DFT results

the study of a defect (r2SCAN, against HSE06's band edges) run on ZnCu2GeTeS3 [Cm], substitutional Ru on the Cu site (Ru_Cu) finished: defect's formation energy in mid-gap, under the growth that favours it = 2.67 eV
the study of a defect (r2SCAN, against HSE06's band edges) run on triclinic WO3, interstitial Mg atom (Mg_i) finished: defect's formation energy in mid-gap, under the growth that favours it = -1.62 eV, interstitial's formation energy in mid-gap, from its element = -5.99 eV
the study of a defect (r2SCAN, against HSE06's band edges) run on Cu2CdSnSe3S [Cm], interstitial H finished: defect's formation energy in mid-gap, under the growth that favours it = 1.30 eV
the study of a defect (r2SCAN+rVV10, against HSE06's band edges) run on MgHg3Se4 [P-43m], interstitial Ag finished: defect's formation energy in mid-gap, under the growth that favours it = 0.20 eV, interstitial's formation energy in mid-gap, from its element = 0.20 eV
the study of a defect (r2SCAN, against HSE06's band edges) run on AlSiCN [P3m1], interstitial As atom (As_i) finished: defect's formation energy in mid-gap, under the growth that favours it = 9.53 eV, interstitial's formation energy in mid-gap, from its element = 9.53 eV
the study of a defect (r2SCAN, against HSE06's band edges) run on MgZn3S4 (magnesium zinc sulfide) [P-43m], substitutional Ge on the S site (Ge_S) finished: defect's formation energy in mid-gap, under the growth that favours it = 2.74 eV
the study of a defect (r2SCAN+rVV10, against HSE06's band edges) run on Sb2Te3 [C2/m], interstitial Br atom (Br_i) finished: defect's formation energy in mid-gap, under the growth that favours it = 1.55 eV, interstitial's formation energy in mid-gap, from its element = 0.47 eV
the study of a defect (r2SCAN+rVV10, against HSE06's band edges) run on wurtzite InSb [P63mc], substitutional Ti on the In site (Ti_In) finished: defect's formation energy in mid-gap, under the growth that favours it = 1.53 eV